Computed values

* Cd4S3Se (Pmm2, No. 25): DFT (PBEsol) average volume per atom 26 Å^3/atom
* Cd3Zn2S3Se2 (R3m, No. 160): mBEEF formation enthalpy -0.8 eV/atom
* Ta8Al (I4/mmm, No. 139): r2SCAN+SOC average volume per atom 18 Å^3/atom
* Ta3Ru (Fm-3m, No. 225): DFT (PBEsol) density of states within about 0.2 eV of the Fermi energy 0.578 states/eV per atom, Fermi velocity averaged over the Fermi surface 5.268 10⁵ m/s, direction-averaged Drude plasma frequency 5.867 eV, ⟨ρλ⟩ (orientational average) 9.902 10⁻¹⁶ Ω m²
* SrFeCoP2 (I-4m2, No. 119): hybrid DFT (HSE06) softest optical mode frequency at q = 0 (negative if unstable) 120.1 cm⁻¹
* Rh5Co (P4/mmm, No. 123), under 3 GPa pressure: PET-OMat-S (machine-learned potential) largest normal-mode wavenumber at the simulation cell's Brillouin-zone center 250.1 cm⁻¹
* MgZrIrCo (F-43m), -1.5% biaxial strain in the (110) plane: MACE-MPA-0 (machine-learned potential) (remark: without LO-TO splitting) ω_max(Γ) 320 cm⁻¹
* Zn2Pb2AsP2Sb (C2, No. 5): DFT (r2SCAN) softest optical mode frequency at q = 0 (negative if unstable) 50.57 cm⁻¹
* CaZrN2 (R-3m), at 4.5 GPa: DFT (PBEsol) theoretical lowest direct band-gap energy E_dir 0.918 eV
* BaHBrCl (Pm): DFT (r2SCAN) theoretical lowest direct band-gap energy E_dir 5.635 eV
* BaCaZn2Si2 (P-3m1, No. 164), cell parameters taken from BaCaZn2Ge2: hybrid DFT (HSE06) softest optical mode frequency at q = 0 (negative if unstable) 81.69 cm⁻¹
* MgCuInTe3 (Cm): DFT (r2SCAN) (remark: doubtful) reciprocal of the direction-averaged inverse hole effective mass 0.303 m0
* SbAlPAs (Cc, No. 9): DFT (PBEsol) mean Sb-site bond distance (CN = 4) 2.715 Å
* LaMgNi2Ga2 (P-3m1, No. 164): PET-OMat-S (machine-learned potential) softest optical mode frequency at q = 0 (negative if unstable) 81.91 cm⁻¹
* CGe2Pb5 (I-42m, No. 121): DFT (PBEsol) average volume per atom 30 Å^3/atom
* Mg2Cd4S3Se3 (Cm, No. 8): MACE-MPA-0 (machine-learned potential) (remark: without LO-TO splitting) ω_max(Γ) 283 cm⁻¹